[GLLB-SC] GaBP₂ in P3m1: m_e* = 0.31 mₑ
[PBEsol] MgLa₆Al intermetallic in P4/mmm, neutral vacant lanthanum site (Va_La) (next to 2 Al, 8 La and 2 Mg), supercell size: 32 atoms: D(E) averaged from about 0.4 eV below to about 0.4 eV above E_F = 1.321 states/eV per atom
[PBE] PbGeCSi in R3m, neutral vacant carbon site (Va_C), 28 atoms per supercell, pure elements as reference: formation energy E_f = -1.13 eV
[MACE-MPA-0 (machine-learned potential)] RuPdSi4 in R-3m, (11-20) surface, 4.0 Å film: specific surface energy = 1.12 J/m^2
[r2SCAN] YRu2Si2 in I4/mmm, (100) surface, 6.2 Å film: work function = 4.38 eV
[PBE] TiGeO4 in Pnc2, Bi substituting for Ti, 1 in 4: computed widest band gap in the vicinity of the Fermi level = 0.985 eV, computed E_gap (HOMO-LUMO) = 0.000 eV
[PBEsol] ilmenite-type zinc metatitanate: lattice constant a = 5.068 Å, cell parameter along the c axis = 13.82 Å, calculated density = 5.225 g/cm³, nearest-neighbor distance averaged over all atoms = 1.904 Å, shortest interatomic distance = 1.876 Å; vs experiment: a = 5.077, c = 13.92 Å (ecandrewsite (ilmenite type), powder), density = 5.16 g/cm³
[PBEsol] magnesium indium aluminum oxide (MgInAlO₄) in Imma, neutral vacant aluminum site (Va_Al), supercell size: 28 atoms: average outward displacement of the defect's nearest neighbors = 0.314 Å, maximum displacement of a host atom from its unrelaxed position = 0.363 Å